Calculated properties

Compound & Case & Theory & Remark & Isotropic ¹¹B hyperfine coupling a [MHz] & Axial ¹¹B hyperfine coupling b (A∥ = a + 2b) [MHz] \\
\hline
h-boron nitride & (N$_{\mathrm{B}}$ + N$_{\mathrm{B}}$) complex, at the measured lattice, charge -1, spin 1/2, about C1 symmetry, nucleus: B with 3 N at 1.45 to 1.48 Å, 2.49 Å from the atom with the most spin & HSE06 hybrid DFT & a lower, rearranged state exists; in a test radical the isotropic part was over 25% off the all-electron value & 10.3 & 2.30 \\